Compound	System	Functional	Remark	Result
lattice diffusion of N in fcc Ag	-	RPBE	the same calculation in r2SCAN missed its lab check	energy barrier for interstitial N migration 0.50 eV
diffusive transport of nitrogen along the Cu(111)/TiN(111) coincidence interface (TiN terminated by Ti)	matched at 4:3 surface cells, rotated by 30°, TiN strained by -2.4% and -2.4%	RPBE	the same calculation in r2SCAN missed its lab check; an idealized interface	activation energy for migration of interstitial N along [-101] 0.70 eV; activation energy for migration of interstitial N along [1-21] 0.70 eV